Computed values

CdHg5S2Te4 in P3m1 by vdW-DF3-opt1 (remark: doubtful: it includes the strain energy of another functional's geometry) => formation energy -0.13 eV/atom